Computed values

rock-salt NiO by B3LYP => bulk modulus K 196 GPa [experimental value: bulk modulus = 205 GPa]